Calculated properties

Task: estimate the HSE06 on r²SCAN geometries result for an O atom (bonded to 1 In, 2 Ga and 1 Zn; 3.75 Å from the defect) at an O vacancy holding two H (charge 0; as two H on metals; the missing O was bonded to 2 In and 2 Ga; nearest metals Ga at 1.8 Å, In at 2.1 Å, Ga at 2.4 Å, In at 2.5 Å and In at 3.6 Å) in a-InGaZnO4 (cooling rate 270 K/ps) (remark: such values missed their lab check; a learned potential made the glass).
Answer: quadrupole coupling C_Q of ¹⁷O -2.72 MHz